ordered In0.5Al0.5Sb (space group P3m1) by RPBE → average electron effective mass 0.06 m₀
rock-salt LiCl (space group Fm-3m) by DFT-PBEsol → average electron effective mass 0.46 m₀